Calculated properties

1. CsBrF6 (R-3): DFT-r2SCAN E_form -1.59 eV atom⁻¹
2. LiSrTl2 (Fm-3m): DFT-r2SCAN E_form -0.34 eV atom⁻¹
3. Pb2Ta2O7 (Ima2): DFT-HSE06 E_form -2.32 eV atom⁻¹
4. Hg3Ge3Si5O17 (C2): DFT-r2SCAN E_form -2.21 eV atom⁻¹
5. BaNbS3 (P63/mmc): r2SCAN+rVV10 E_form -1.77 eV atom⁻¹
6. BaS2 (I4/mcm): DFT-r2SCAN E_form -1.64 eV atom⁻¹
7. Nb3SnH (Ama2): DFT-r2SCAN E_form -0.30 eV atom⁻¹
8. NaNiAs (P4/nmm): DFT-r2SCAN E_form -0.43 eV atom⁻¹
9. MgCuGe (Pnma): r2SCAN+rVV10 E_form -0.17 eV atom⁻¹
10. LiCo2FeO6 (P1): r2SCAN+U E_form -1.30 eV atom⁻¹
11. Ca2ScSbO6 (Fm-3m): r2SCAN+rVV10 E_form -2.90 eV atom⁻¹
12. NaAlF4 (Cmc21): r2SCAN+rVV10 E_form -3.64 eV atom⁻¹